First-principles data

Formula, Space group, Method, Computed widest band gap in the vicinity of the Fermi level [eV], Computed gap between the highest occupied and lowest unoccupied levels [eV]
monoclinic PdSe6Cl2, "P2_1/c, monoclinic", r²SCAN+D3(BJ), 1.244, 1.244